| Crystal | Space group | System | Method | Mean electron mass [electron masses] |
|---|---|---|---|---|
| SnWMoS₆ | Cm | two-dimensional crystal, 1L | r2SCAN+D3(BJ) | 0.77 |